DFT results

DFT-r2SCAN run on Ca15Ge7Si2O32 (space group P1) finished: shear modulus μ = 46 GPa, Young's modulus = 117 GPa
DFT-r2SCAN run on AlPbPt6 (space group I4/mmm, No. 139) finished: V/N = 17.6 Å^3/atom
DFT-r2SCAN run on Ba4Ce3HfO12 (space group R-3c), (21-31) surface finished: surface energy γ = 1.03 J/m^2
DFT-r2SCAN run on BiGaRh2 (space group P4/nmm, No. 129) finished: shear modulus μ = 18 GPa, Young's modulus = 48 GPa